When the reaction C2F3O2* + H2 → CF3COOH + H* at a full inhibitor layer of CF3COOH (bound by CF3COOH + OH* → C2O2F3* + H2O; 0.7 per nm²) on methylated amorphous SiO₂ with 2.8 × 10¹⁴ Si-CH₃/cm² and 1.4 × 10¹⁴ OH/cm² (SiOCH model) (1.45 nm² surface unit cell, gas-phase pressure of 10 Pa) is calculated with transition-state theory on optB88-vdW//r²SCAN+rVV10 (remark: r2SCAN+rVV10 missed its lab check on layers' densities and losses; one patch of a glass that a learned potential made; the slab may have a lower form), the Arrhenius activation energy E_a with the adsorbed state as initial state, T = 250 °C is 1.87 eV, the log k (base 10, k in s⁻¹) for the surface reaction from the adsorbed state at 250 °C is -9.0, the lg(k_rev/s⁻¹), T = 250 °C is 2.3 and the log10 of the reactive sticking coefficient at 250 °C is -20.5.

We ran transition-state theory on optB88-vdW//r²SCAN+rVV10 on the reaction MoCl5 → MoCl4* + Cl* at a full inhibitor layer of butanethiol (bound by BuSH → C4H9S* + ½ H2; 5.7 per nm²) on clean ruthenium (0001) surface (1.57 nm² surface unit cell, gas-phase pressure of 10 Pa) (remark: not checked against measurements; each molecule is taken to wait as the bound ion; from a constrained structure, not a true saddle; its electronic state is in doubt; the adsorbed precursor is ionized, so this holds only at about one per cell; the inhibitors move aside, over an unknown barrier; the top may be a constrained point on the way into the layer; with estimated vibrations) and found that its Arrhenius activation energy E_a with the adsorbed state as initial state, T = 400 °C is 2.69 eV and its log k (base 10, k in s⁻¹) for the surface reaction from the adsorbed state at 400 °C is -7.7.